Simulation summary

Formula & System & Theory & Remark & Biaxial strain of the α-In2Se3-type Ga2Te3 layer [%] & Magnitude of the electrostatic potential step across a lone α-In2Se3-type Ga2Te3 layer on this lattice [V] & Biaxial strain Δa/a$_0$ of the InSe sheet [%] \\
\hline
InSe/Ga$_2$Te$_3$ heterobilayer with polar α-In$_2$Se$_3$-type Ga$_2$Te$_3$ & 1×1 on 1×1 cells, the polar layer strained to fit & r2SCAN+rVV10 & not checked against measurements & -2.15 & 0.921 & 0.00 \\